| compound | space group | method | result |
|---|---|---|---|
| thallium dihydrogen phosphate | P-1, #2 | r²SCAN | effective hole mass along a direction tilted 3° from the normal to the b–c plane 1.4 mₑ; hole effective mass m_h* at 4° from [010] 2.7 mₑ; hole effective mass at 3 degrees from the direction perpendicular to the ab plane 12 mₑ |
| Nb4CoP | P4/mcc | r²SCAN | B_0 204 GPa |
| Sc2AgAl9 | P4/mmm, #123 | r²SCAN | ε′(633 nm) -12; imaginary permittivity ε″ at 633 nm 37 |
| Mg3Ag2Ga9 | Immm, #71 | r²SCAN | Drude plasma frequency 5.03 eV; RMS Fermi velocity 7.77 ×10⁵ m/s; resistivity–mean free path product (ρλ) 16.4 ×10⁻¹⁶ Ω m²; smallest intraband plasma frequency 4.46 eV; ω_p,max 5.90 eV; resistivity scaling figure of merit ρλ for the best axis 12.5 ×10⁻¹⁶ Ω m² |